Computed values

a-In-Zn-O (cation ratio In:Zn = 2:1), O atom (bonded to 3 In and 1 Zn; 3.08 Å from the defect) at an O vacancy (charge +2; the missing O was bonded to 3 In; nearest metals In at 2.2 Å, In at 2.4 Å, In at 2.6 Å, In at 3.2 Å and Zn at 3.3 Å) | LAK on r2SCAN geometries (remark: such values missed their lab check; a learned potential made the glass; the sign means little, as η is near 1) | C_Q (e²qQ/h) of ¹⁷O 2.80 MHz
zinc-blende GaP in F-43m, vacancy of Ga, charge 0, spin 3/2, about Td symmetry, nucleus: Ga with 4 P at 2.36 Å, 5.95 Å from the atom with the most spin, mean of 12 alike | HSE | Voronoi spin population of the atom 0.000 electrons
Ru–F bond scission in RuF* to give Ru* and F* on I-modified Ru(0001) (5.9 I adatoms per nm²), 1.02 nm² cell | optB88-vdW//rev-vdW-DF2 (remark: the same calculation in rev-vdW-DF2 missed its lab check on clean surfaces' barriers; the barrier may be too high, as the path starts above the reactants' lowest state) | E<sub>a</sub> from the adsorbed reactant 0.52 eV | reverse activation barrier from the separately adsorbed products 0.53 eV | change in transition-state energy from the clean surface, with both energies relative to the gas 0.22 eV
4H-SiC in P63mc, V on C's site, 4H polytype, quasi-cubic (k) C site, charge +3, V relaxed off the site, like an interstitial beside a vacancy, no free-carrier scattering, 1e20 defects/cm³, averaged over directions | r2SCAN + T-matrix and Boltzmann transport (remark: this method missed its lab check on dopants that give free carriers; the defect's scattering is probably a little low) | decrease in the lattice contribution to the thermal conductivity at room temperature 66 % | increase in thermal resistivity at room temperature 4.4 m K/kW